Relaxed structures from a DFT study of these cases:
- a layer of atomic O on the Al-terminated γ-TiAl(110) surface; indices of the four-atom cell, 10.2 O atoms/nm²
- subsurface interstitial O under the Al-terminated γ-TiAl(110) surface; indices of the four-atom cell
- inward diffusion of O at the Al-terminated γ-TiAl(110) surface; indices of the four-atom cell
- outward diffusion of O at the Al-terminated γ-TiAl(110) surface; indices of the four-atom cell
- the transition state for diffusion of O into the Al-terminated γ-TiAl(110) surface; indices of the four-atom cell

They can include metastable forms, forms that only their symmetry keeps from distorting, and reference structures, such as a clean host or a free molecule. Many lattices were held, and may come from another functional. Learned potentials proposed many of the starting structures, and made any amorphous part.

A slab (30 Al, 7 O and 24 Ti atoms), relaxed in rev-vdW-DF2 with the first 18 atoms held:
61
Lattice="8.5959 0 0 -2.7507 7.9604 0 0 0 24.7" pbc="T T F"
Al 4.298 0 5.5
Al -0.459 1.327 5.5
Al 3.381 2.654 5.5
Al -1.375 3.98 5.5
Al 2.464 5.307 5.5
Al -2.292 6.634 5.5
Ti 1.92 0.663 6.904
Ti 5.759 1.99 6.904
Ti 1.003 3.317 6.904
Ti 4.842 4.644 6.904
Ti 0.086 5.97 6.904
Ti 3.925 7.297 6.904
Al 4.298 0 8.307
Al -0.459 1.327 8.307
Al 3.381 2.654 8.307
Al -1.375 3.98 8.307
Al 2.464 5.307 8.307
Al -2.292 6.634 8.307
Ti 1.909 0.664 9.723
Ti 5.763 1.995 9.71
Ti 1.006 3.318 9.743
Ti 4.849 4.644 9.746
Ti 0.078 5.97 9.733
Ti 3.926 7.299 9.717
Al 4.301 0.003 11.092
Al 8.13 1.322 11.108
Al 3.386 2.663 11.124
Al 7.217 3.984 11.133
Al 2.484 5.302 11.11
Al 6.285 6.611 11.13
Ti 1.876 0.651 12.473
Ti 5.769 1.996 12.455
Ti 1.032 3.315 12.541
Ti 0.106 5.975 12.505
Ti 3.938 7.289 12.531
Ti 4.823 4.612 12.621
Al 4.308 0.029 13.811
Al 8.114 1.218 13.904
Al 2.498 5.28 13.894
Al 3.4 2.654 13.961
Al 7.218 3.939 13.95
Al 6.29 6.557 14.007
Ti 2.036 0.61 15.201
Ti 5.777 1.934 15.227
Ti 0.177 5.917 15.174
Ti 0.918 3.078 15.271
Ti 3.898 7.175 15.487
O 2.266 6.02 15.694
Ti 4.969 4.478 15.796
Al 8.06 1.26 16.63
Al 3.431 2.43 16.694
O 0.521 4.461 16.845
Al -2.091 6.609 16.766
Al -1.19 3.702 16.885
O -0.399 7.203 16.864
O 3.467 4.158 17.227
O 5.053 7.523 17.182
Al 2.085 5.251 17.35
O 6.26 4.965 17.364
Al 3.927 0.01 17.453
O 1.945 6.677 18.306

A slab (30 Al, 7 O and 24 Ti atoms), relaxed in rev-vdW-DF2 with the first 18 atoms held:
61
Lattice="8.5959 0 0 -2.7507 7.9604 0 0 0 24.7" pbc="T T F"
Al 4.298 0 5.5
Al -0.459 1.327 5.5
Al 3.381 2.654 5.5
Al -1.375 3.98 5.5
Al 2.464 5.307 5.5
Al -2.292 6.634 5.5
Ti 1.92 0.663 6.904
Ti 5.759 1.99 6.904
Ti 1.003 3.317 6.904
Ti 4.842 4.644 6.904
Ti 0.086 5.97 6.904
Ti 3.925 7.297 6.904
Al 4.298 0 8.307
Al -0.459 1.327 8.307
Al 3.381 2.654 8.307
Al -1.375 3.98 8.307
Al 2.464 5.307 8.307
Al -2.292 6.634 8.307
Ti 1.908 0.66 9.729
Ti 5.765 1.992 9.706
Ti 1.006 3.316 9.733
Ti 4.85 4.64 9.747
Ti 0.075 5.968 9.742
Ti 3.933 7.297 9.733
Al 4.3 0.001 11.101
Al 8.131 1.316 11.106
Al 3.386 2.658 11.12
Al -1.375 3.993 11.12
Al 2.481 5.303 11.126
Al 6.285 6.618 11.14
Ti 5.784 2.011 12.444
Ti 1.869 0.653 12.489
Ti 1.002 3.298 12.493
Ti 0.093 5.978 12.516
Ti 3.921 7.294 12.544
Ti 4.851 4.625 12.593
Al 4.291 0.079 13.815
Al 8.12 1.278 13.926
Al 3.39 2.661 13.937
Al 2.489 5.248 13.859
Al -1.382 4.013 13.957
Al 6.267 6.609 14.034
Ti 1.99 0.669 15.233
Ti 5.776 2.055 15.188
Ti 0.992 3.269 15.271
Ti 0.275 6.05 15.267
Ti 3.705 7.282 15.612
Ti 4.725 4.59 15.76
O 2.047 6.702 16.473
Al 8.059 1.371 16.615
Al 3.48 2.386 16.815
Al 7.273 3.803 16.831
Al -2.236 6.714 16.754
O 0.4 4.551 16.856
O -0.543 7.268 16.909
O 3.232 4.172 17.219
O 4.921 7.655 17.213
O 6.091 5.053 17.276
Al 1.895 5.275 17.655
Al 1.031 7.744 17.749
O 1.426 6.432 18.871

A slab (30 Al, 7 O and 24 Ti atoms), relaxed in rev-vdW-DF2 with the first 18 atoms held:
61
Lattice="8.5959 0 0 -2.7507 7.9604 0 0 0 24.7" pbc="T T F"
Al 4.298 0 5.5
Al -0.459 1.327 5.5
Al 3.381 2.654 5.5
Al -1.375 3.98 5.5
Al 2.464 5.307 5.5
Al -2.292 6.634 5.5
Ti 1.92 0.663 6.904
Ti 5.759 1.99 6.904
Ti 1.003 3.317 6.904
Ti 4.842 4.644 6.904
Ti 0.086 5.97 6.904
Ti 3.925 7.297 6.904
Al 4.298 0 8.307
Al -0.459 1.327 8.307
Al 3.381 2.654 8.307
Al -1.375 3.98 8.307
Al 2.464 5.307 8.307
Al -2.292 6.634 8.307
Ti 1.92 0.667 9.733
Ti 5.752 1.988 9.709
Ti 1.014 3.322 9.732
Ti 4.838 4.641 9.741
Ti 0.083 5.968 9.742
Ti 3.922 7.297 9.709
Al 8.128 1.331 11.107
Al 3.394 2.668 11.119
Al 7.207 3.982 11.124
Al 2.484 5.316 11.13
Al 6.289 6.621 11.126
Al 1.554 7.959 11.099
Ti 1.936 0.673 12.487
Ti 5.724 1.993 12.487
Ti 1.056 3.338 12.484
Ti 0.094 5.98 12.515
Ti 3.928 7.295 12.506
Ti 4.803 4.634 12.613
Al 4.357 0.003 13.928
Al 8.081 1.311 13.869
Al 7.17 3.986 13.904
Al 6.268 6.604 13.949
Al 3.39 2.699 13.994
Al 2.501 5.322 14.027
Ti 1.861 0.713 15.15
Ti 0.907 3.276 15.157
Ti 0.086 5.891 15.159
Ti 5.764 2.073 15.25
Ti 4.034 7.309 15.387
O 5.02 0.222 15.829
Ti 4.726 4.6 15.949
Al -0.428 1.412 16.615
O -0.439 7.278 16.698
Al 3.164 2.456 16.823
Al -1.285 3.807 16.829
O 0.418 4.577 16.819
Al -2.173 6.732 16.768
Al 2.056 5.303 17.19
O 5.054 7.731 17.249
Al 3.936 0.084 17.348
O 6.173 5.081 17.34
O 3.371 4.147 17.407
O 1.9 6.701 18.162

A slab (30 Al, 7 O and 24 Ti atoms), relaxed in rev-vdW-DF2 with the first 18 atoms held:
61
Lattice="8.5959 0 0 -2.7507 7.9604 0 0 0 24.7" pbc="T T F"
Al 4.298 0 5.5
Al -0.459 1.327 5.5
Al 3.381 2.654 5.5
Al -1.375 3.98 5.5
Al 2.464 5.307 5.5
Al -2.292 6.634 5.5
Ti 1.92 0.663 6.904
Ti 5.759 1.99 6.904
Ti 1.003 3.317 6.904
Ti 4.842 4.644 6.904
Ti 0.086 5.97 6.904
Ti 3.925 7.297 6.904
Al 4.298 0 8.307
Al -0.459 1.327 8.307
Al 3.381 2.654 8.307
Al -1.375 3.98 8.307
Al 2.464 5.307 8.307
Al -2.292 6.634 8.307
Ti 1.907 0.655 9.735
Ti 5.764 1.992 9.702
Ti 1.015 3.323 9.732
Ti 4.832 4.638 9.726
Ti 0.091 5.973 9.731
Ti 3.928 7.297 9.737
Al 4.313 0.002 11.101
Al 8.123 1.319 11.11
Al 3.396 2.659 11.116
Al 7.205 3.983 11.101
Al 2.491 5.325 11.135
Al 6.269 6.623 11.152
Ti 1.89 0.666 12.499
Ti 5.757 1.989 12.453
Ti 1.045 3.328 12.48
Ti 0.096 5.968 12.475
Ti 4.825 4.646 12.565
Ti 3.905 7.296 12.629
Al 4.316 0.03 13.874
Al 8.109 1.296 13.877
Al 3.437 2.714 13.949
Al 7.168 3.985 13.856
Al 2.529 5.313 14.019
Al 6.26 6.652 14.063
Ti 1.958 0.73 15.145
Ti 0.929 3.266 15.141
Ti 0.065 5.896 15.09
Ti 5.88 2.068 15.214
O 0.844 7.635 15.621
Ti 4.85 4.703 15.779
Ti 3.697 7.376 16
Al -0.37 1.416 16.588
Al 3.506 2.488 16.707
Al -1.253 3.83 16.842
O 0.434 4.659 16.801
Al 2.152 5.215 16.893
Al -1.946 6.829 17.147
O 3.487 4.175 17.315
O 6.192 5.115 17.275
O 5.125 7.751 17.308
Al 3.749 0.039 17.44
O 2.411 6.863 17.494
O -0.513 7.32 17.981

A slab (30 Al, 7 O and 24 Ti atoms), relaxed in rev-vdW-DF2 with the first 18 atoms held:
61
Lattice="8.5959 0 0 -2.7507 7.9604 0 0 0 24.7" pbc="T T F"
Al 4.298 0 5.5
Al -0.459 1.327 5.5
Al 3.381 2.654 5.5
Al -1.375 3.98 5.5
Al 2.464 5.307 5.5
Al -2.292 6.634 5.5
Ti 1.92 0.663 6.904
Ti 5.759 1.99 6.904
Ti 1.003 3.317 6.904
Ti 4.842 4.644 6.904
Ti 0.086 5.97 6.904
Ti 3.925 7.297 6.904
Al 4.298 0 8.307
Al -0.459 1.327 8.307
Al 3.381 2.654 8.307
Al -1.375 3.98 8.307
Al 2.464 5.307 8.307
Al -2.292 6.634 8.307
Ti 1.908 0.66 9.725
Ti 5.766 1.998 9.699
Ti 1.012 3.323 9.746
Ti 4.838 4.644 9.737
Ti 0.084 5.972 9.731
Ti 3.928 7.295 9.72
Al 4.322 0.005 11.096
Al 8.111 1.335 11.108
Al 3.388 2.655 11.12
Al 7.205 3.972 11.118
Al 2.487 5.324 11.139
Al 6.289 6.625 11.149
Ti 1.834 0.714 12.473
Ti 5.721 1.991 12.46
Ti 1.065 3.345 12.502
Ti 0.079 5.91 12.482
Ti 3.911 7.297 12.543
Ti 4.827 4.626 12.585
O 0.042 7.447 13.83
Al 8.072 1.268 13.926
Al 7.159 3.997 13.938
Al 4.573 0.05 13.999
Al 3.428 2.729 13.967
Al 2.563 5.309 14.084
Al 6.047 6.557 14.137
Ti 1.952 0.735 15.196
Ti 0.897 3.243 15.164
Ti 0.097 5.926 15.18
Ti 5.743 2.03 15.294
Ti 3.792 7.264 15.893
Ti 4.869 4.61 15.955
Al -0.451 1.401 16.638
Al 3.305 2.527 16.682
Al -2.049 6.767 16.808
O -0.311 7.293 16.815
Al -1.177 3.813 16.901
O 0.486 4.642 16.864
Al 2.196 5.187 16.899
Al 4.115 0.165 16.957
O 3.518 4.153 17.427
O 6.276 5.099 17.355
O 5.177 7.724 17.362
O 2.478 6.836 17.464

A slab (30 Al, 7 O and 24 Ti atoms), relaxed in rev-vdW-DF2 with the first 18 atoms held:
61
Lattice="8.5959 0 0 -2.7507 7.9604 0 0 0 24.7" pbc="T T F"
Al 4.298 0 5.5
Al -0.459 1.327 5.5
Al 3.381 2.654 5.5
Al -1.375 3.98 5.5
Al 2.464 5.307 5.5
Al -2.292 6.634 5.5
Ti 1.92 0.663 6.904
Ti 5.759 1.99 6.904
Ti 1.003 3.317 6.904
Ti 4.842 4.644 6.904
Ti 0.086 5.97 6.904
Ti 3.925 7.297 6.904
Al 4.298 0 8.307
Al -0.459 1.327 8.307
Al 3.381 2.654 8.307
Al -1.375 3.98 8.307
Al 2.464 5.307 8.307
Al -2.292 6.634 8.307
Ti 1.901 0.655 9.737
Ti 5.763 1.993 9.701
Ti 1.007 3.323 9.729
Ti 4.844 4.64 9.735
Ti 0.079 5.966 9.737
Ti 3.939 7.299 9.726
Al 8.129 1.319 11.114
Al 3.384 2.659 11.118
Al 7.215 3.985 11.119
Al 2.489 5.317 11.133
Al 6.28 6.615 11.145
Al 1.556 7.957 11.078
Ti 1.898 0.653 12.52
Ti 5.754 1.995 12.456
Ti 1.035 3.323 12.484
Ti 0.111 5.972 12.506
Ti 4.826 4.62 12.586
Ti 3.921 7.283 12.571
Al 1.579 7.955 13.8
Al 8.103 1.26 13.903
Al 3.389 2.711 13.936
Al 7.193 3.979 13.903
Al 6.238 6.608 14.042
Al 2.522 5.315 14.054
Ti 2.013 0.659 15.2
Ti 5.788 2.02 15.195
Ti 0.929 3.201 15.178
Ti 0.083 5.887 15.167
O 4.555 0.325 15.651
Ti 4.857 4.578 15.787
Ti 3.63 7.333 15.928
Al -0.441 1.364 16.581
Al 3.367 2.487 16.837
Al -1.219 3.776 16.842
Al -2.127 6.712 16.775
O 0.473 4.58 16.861
Al 2.164 5.185 16.948
O -0.398 7.219 16.866
O 6.223 5.045 17.302
O 5.092 7.689 17.298
Al 3.893 0.099 17.413
O 3.514 4.17 17.384
O 2.391 6.799 17.601
